* Sn6V6Hf (P6/mmm), (10-11) face, 4.1 Å thick film: r²SCAN work function φ 4.5 eV
* CaPd4In2 (I4/mcm), (100) surface, 7.9 Å film: GGA-PBEsol work function φ 4.4 eV
* Zn2IrGe (P6_3/mmc), (0001) face, 16.4 Å thick film: HSE work function φ 3.8 eV
* Ga2ZnAu2La (P-3m1), (11-20) face, 6.6 Å thick film: r2SCAN+D3(BJ)-ATM work function φ 4.0 eV
* CuPd3Fe (Cmcm), (010) face, 8.9 Å thick film: r²SCAN work function φ 4.8 eV
* Ta8Co (I4/mmm), (110) surface, 6.8 Å film: r²SCAN work function φ 4.9 eV
* GaIn2Sr4 (R-3m), (10-11) face, 4.8 Å thick film: WC work function φ 2.4 eV
* MnWTa2 (Fm-3m), (110) face, 11.1 Å thick film: HSE (remark: doubtful) work function φ 4.9 eV
* SrCaAu2Sn2 (P-3m1), (11-20) surface, 9.6 Å film: DFT-LDA work function φ 4.1 eV
* RhCoCuAl3 (Amm2), (010) surface, 10.4 Å film: rev-vdW-DF2 work function φ 4.9 eV
* Ga3PtRu2 (Cmmm), (100) face, 8.4 Å thick film: GGA-PBEsol work function φ 4.9 eV
* In2ZnAg4 (C2/m), (100) face, 11.9 Å thick film: r2SCAN+SOC work function φ 4.0 eV